Calculated properties

When Ti2TaSe6 (space group P-31m) is calculated with r2SCAN+rVV10, the resistivity × MFP, worst axis is 161 ×10⁻¹⁶ Ω m².